* PrScO3 (space group Pnma), on the r2SCAN+D4 structure: DFT-r2SCAN electronic contribution to the dielectric constant 4.56
* ilmenite magnesium titanate: DFT-PBE electronic contribution to the dielectric constant 4.71
* wolframite-type magnesium tungstate: DFT-PBEsol electronic contribution to the dielectric constant 4.42
* B2 cesium iodide: revPBE electronic contribution to the dielectric constant 2.94 [expt.: electronic permittivity = 3 (mid-infrared, as embedding medium)]
* zinc-blende BP (space group F-43m): r2SCAN0 electronic contribution to the dielectric constant 8.12 [expt.: electronic permittivity = 8.2 (zinc-blende)]
* chalcopyrite zinc germanium phosphide: BLYP electronic contribution to the dielectric constant 13.2 [expt.: electronic permittivity = 10.07 (chalcopyrite)]
* BaCuB2O5 (space group C2, #5): BLYP electronic contribution to the dielectric constant 3.88
* Ca2AlNbO6 (space group P21/c), on the r2SCAN+rVV10 structure: DFT-r2SCAN electronic contribution to the dielectric constant 4.24
* B1 strontium oxide: DFT (LDA) electronic contribution to the dielectric constant 3.88 [expt.: electronic permittivity = 3.31 (NaCl type)]
* triphylite (lithium iron phosphate): RPBE electronic contribution to the dielectric constant 3.55
* tetragonal potassium azide: DFT-HSE06 electronic contribution to the dielectric constant 2.40 [expt.: electronic permittivity = 2.3]
* BaMgF4 (space group Cmc21): DFT-r2SCAN electronic contribution to the dielectric constant 2.22
* LiBaF3 (space group Pm-3m), on the r2SCAN+D4 structure: DFT-r2SCAN electronic contribution to the dielectric constant 2.51
* NaCl-type lithium bromide, geometry: r2SCAN: r2SCAN with independent particles and HSE06's gap electronic contribution to the dielectric constant 3.31 [expt.: electronic permittivity = 3.22]
* CaTe2O5 (space group P21/c, #14): DFT-r2SCAN electronic contribution to the dielectric constant 3.55
* BaNd2ZnO5 (space group I4/mcm, #140): DFT-r2SCAN electronic contribution to the dielectric constant 4.42
* NaCl-type strontium selenide, using the r2SCAN-rVV10 relaxed structure: r2SCAN+rVV10 with independent particles and HSE06's gap electronic contribution to the dielectric constant 4.70 [expt.: electronic permittivity = 4.33 (rock salt (B1))]
* Cr2O3 (space group R-3c): HSEsol electronic contribution to the dielectric constant 5.37 [expt.: electronic permittivity = 6.5 (square of refractive index)]
* oldhamite (calcium sulfide): DFT-r2SCAN electronic contribution to the dielectric constant 4.56
* rock-salt CoO (space group Fm-3m): PBEsol+U (remark: on the crystal relaxed again in that, with a U of 3.32 eV on Co) electronic contribution to the dielectric constant 6.57 [expt.: electronic permittivity = 5.3 (295 K)]
* rhombohedral KIO3 (space group R3m): B3LYP electronic contribution to the dielectric constant 2.91
* corundum-type Mg4Ta2O9 (space group P-3c1, #165): PBE0 electronic contribution to the dielectric constant 3.45
* rutile magnesium fluoride: revPBE electronic contribution to the dielectric constant 1.98 [expt.: electronic permittivity = 1.9 (rutile)]
* orthorhombic thulium orthoferrite: BLYP electronic contribution to the dielectric constant 12.4